Calculated properties

Si2Cl6 on pristine cubic (bixbyite) In2O3(111), adsorbed without dissociation, 0.56/nm²; HSE06-D3//r²SCAN+rVV10 (remark: not checked against measurements; at best metastable, as a reacted form is lower in r2SCAN+rVV10); adsorption energy (negative if bound) -1.19 eV
HF adsorbed on Br-terminated Si(100)-(2×1) with one Br per dimer atom, adsorbed without dissociation, 0.85/nm²; RPA@PBEsol//r²SCAN+rVV10 (remark: not checked against measurements); adsorption energy (negative if bound) -0.04 eV
HCN/Ru(10-15); rev-vdW-DF2 (remark: this method missed its lab check); adsorption energy E_ads (negative = bound) -2.68 eV; formation energy relative to CH4(g), NH3(g) and H2(g) 0.53 eV
CH2CHCCH adsorbed on Si-terminated PtSi(011) (axes b < a < c); rev-vdW-DF2 (remark: this method missed its lab check); adsorption energy E_ads (negative = bound) -2.86 eV; formation energy ΔEf with respect to gaseous CH4 and H2 4.04 eV
Cl(ads) on RuAl(100) (Al termination, CH3 precoverage 5.6 nm⁻²), slab area 1.07 × 10⁻¹⁴ cm² per cell; rev-vdW-DF2 (remark: this method missed its lab check on clean surfaces); adsorption energy E_ads (negative = bound) -3.79 eV; change in adsorption energy relative to the clean surface (positive = weaker binding) 0.42 eV
H2O adsorbed on a free monolayer of MoS2, coverage 0.72 per nm², intact; r²SCAN+rVV10 (remark: not checked against measurements); adsorption energy (negative if bound) -0.14 eV
CH3CHO/Mo(110); rev-vdW-DF2 (remark: this method missed its lab check); adsorption energy E_ads (negative = bound) -2.13 eV; formation energy relative to CH4(g), H2O(g) and H2(g) 0.42 eV
NiCp2 adsorbed on amorphous SiO2 with 4.1 OH per nm², adsorbed without dissociation, 0.69/nm²; RPBE-D3//r²SCAN+rVV10 (remark: the same calculation in r2SCAN+rVV10 missed its lab check; one small patch, and a learned potential made the glass; the surface is metastable, as it has a lower form); adsorption energy (negative if bound) -0.84 eV
H2O adsorbed on bare TiN(100), coverage 0.86 per nm², intact; RPBE (remark: the same calculation in r2SCAN+rVV10 missed its lab check); adsorption energy (negative if bound) -0.23 eV
AlEt3 adsorbed on Si0.5Ge0.5(100)-(2×1), with one H on each dimer atom, adsorbed without dissociation, 0.82/nm²; r²SCAN+rVV10 in VASP (remark: not checked against measurements; one random arrangement of the alloy; counts from the monomer, though the vapour can be largely dimers; at best metastable, as a reacted form is lower in r2SCAN+rVV10); adsorption energy (negative if bound) -0.75 eV
AlCl3 adsorbate on the clean (111) surface of copper, adsorbed without dissociation, 1.14/nm²; rev-vdW-DF2 (remark: the same calculation in r2SCAN+rVV10 missed its lab check; counts from the monomer, though the vapour can be largely dimers); adsorption energy (negative if bound) -1.29 eV
PH3 adsorbed on the fluorinated m-HfO2(-111) surface with a surface F density of 18.3 nm⁻², adsorbed without dissociation, 0.76/nm²; RPA+rSE@PBEsol//r²SCAN+rVV10 (remark: not checked against measurements; the surface is metastable, as it has a lower form; a bond of the surface opens); adsorption energy (negative if bound) -0.68 eV
H2 adsorbed on a free monolayer of h-BN, coverage 0.74 per nm², intact; RPBE-D3//r²SCAN+rVV10 (remark: not checked against measurements); adsorption energy (negative if bound) -0.06 eV
Si(OEt)4 adsorbed on amorphous InGaZnO4 with 6.9 OH per nm², adsorbed without dissociation, 0.86/nm²; r²SCAN+rVV10 (remark: not checked against measurements; partly dissociated, with a bond stretched by over 18%; one small patch, and a learned potential made the glass; the surface is metastable, as it has a lower form; a bond of the surface opens); adsorption energy (negative if bound) -1.76 eV
imidazole adsorbed on diamond(100)-(2×1), with one H on each dimer atom, adsorbed without dissociation, 0.99/nm²; RPBE-D3//r²SCAN+rVV10 (remark: not checked against measurements); adsorption energy (negative if bound) -0.33 eV
H2O adsorbed on a free monolayer of MoSe2, coverage 0.66 per nm², intact; RPBE-D3//r²SCAN+rVV10 (remark: not checked against measurements); adsorption energy (negative if bound) -0.15 eV
aniline adsorbed on chlorinated rutile TiO2(110), with 2.6 terminal Cl and 2.6 bridging Cl per nm², coverage 0.87 per nm², intact; RPBE-D3//r²SCAN+rVV10 (remark: not checked against measurements; depends on the slab's thickness); adsorption energy (negative if bound) -1.50 eV
HBr adsorbate on the clean (110) surface of tungsten, adsorbed without dissociation, 0.88/nm²; RPA@PBEsol//r²SCAN+rVV10 (remark: not checked against measurements; at best metastable, as a reacted form is lower in r2SCAN+rVV10); adsorption energy (negative if bound) -0.27 eV
SiCl3OCH(CH3)2 adsorbed on Si-terminated C54-TiSi2(111); optB88-vdW//rev-vdW-DF2 (remark: the same calculation in rev-vdW-DF2 missed its lab check); adsorption energy E_ads (negative = bound) -0.74 eV; E_form relative to CH4, H2O, SiH4, HCl and H2 gases -2.16 eV
H2S adsorbate on the clean (0001) surface of rhenium, adsorbed without dissociation, 0.95/nm²; vdW-DF2 (remark: the same calculation in r2SCAN+rVV10 missed its lab check; at best metastable, as a reacted form is lower in r2SCAN+rVV10); adsorption energy (negative if bound) -0.35 eV
CH4 on clean α-Al2O3(0001), adsorbed without dissociation, 0.73/nm²; RPA@PBEsol//r²SCAN+rVV10; adsorption energy (negative if bound) -0.22 eV
BF3 adsorbed on hydroxylated rutile SnO2(110), with 4.7 terminal OH and 4.7 bridging OH per nm², coverage 0.78 per nm², intact; rev-vdW-DF2//r²SCAN+rVV10 (remark: not checked against measurements; depends on the slab's thickness; a bond of the surface opens); adsorption energy (negative if bound) -1.05 eV
WF6 on the bare GaN(10-10) surface, adsorbed without dissociation, 1.01/nm²; HSE06-D3//r²SCAN+rVV10 (remark: not checked against measurements; partly dissociated, with a bond stretched by over 18%); adsorption energy (negative if bound) -2.56 eV
SiH3I surface species on a NbSi2(10-12) slab with silicon termination; RPBE//rev-vdW-DF2 (remark: the same calculation in rev-vdW-DF2 missed its lab check; some starts fell apart, so it may be short-lived); adsorption energy E_ads (negative = bound) 0.20 eV; formation energy relative to SiH4(g), HI(g) and H2(g) -0.42 eV
3-hexyne adsorbed on bare Cu2O(111), adsorbed without dissociation, 0.81/nm²; RPBE-D3//r²SCAN+rVV10 (remark: the surface is metastable, as it has a lower form; a bond of the surface opens); adsorption energy (negative if bound) -1.61 eV
CH4/ε-TaN(10-11) (N-terminated surface); r²SCAN+rVV10//rev-vdW-DF2 (remark: the same calculation in rev-vdW-DF2 missed its lab check); adsorption energy E_ads (negative = bound) -0.54 eV
SiHF3 adsorbed on Co/Si-terminated CoSi(100); optB88-vdW//rev-vdW-DF2 (remark: the same calculation in rev-vdW-DF2 missed its lab check); adsorption energy E_ads (negative = bound) -1.15 eV; formation energy relative to HF(g), SiH4(g) and H2(g) -5.22 eV
hexafluorobutadiene adsorbed on bare AlN(10-10), coverage 1.08 per nm², intact; ωB97M-V//r²SCAN+rVV10 (remark: not checked against measurements; at best metastable, as a reacted form is lower in r2SCAN+rVV10); adsorption energy (negative if bound) -3.14 eV
CF2 adsorbed on Ge(100)-(2×1), with one Cl on each dimer atom, coverage 0.78 per nm², intact; ωB97M-V//r²SCAN+rVV10 (remark: not checked against measurements; distant slab atoms move, so it may depend on the cell's size; at best metastable, as a reacted form is lower in r2SCAN+rVV10; a bond of the surface opens); adsorption energy (negative if bound) -0.47 eV
CH3F on the silicon-terminated IrSi(011) surface, Miller index referred to axes b < a < c; RPBE//rev-vdW-DF2 (remark: the same calculation in rev-vdW-DF2 missed its lab check); adsorption energy E_ads (negative = bound) 0.09 eV; formation energy relative to CH4(g), HF(g) and H2(g) 1.30 eV
Si2H6 adsorbed on bare NiAl(110), coverage 1.08 per nm², intact; RPBE (remark: the same calculation in r2SCAN+rVV10 missed its lab check; partly dissociated, with a bond stretched by over 18%); adsorption energy (negative if bound) -1.02 eV
MoBr4 adsorbate on a Mo/Si-terminated (110) slab of tetragonal MoSi2; optB88-vdW//rev-vdW-DF2 (remark: the same calculation in rev-vdW-DF2 missed its lab check); adsorption energy E_ads (negative = bound) -5.34 eV; formation energy referenced to solid Mo and gas-phase HBr and H2 -6.51 eV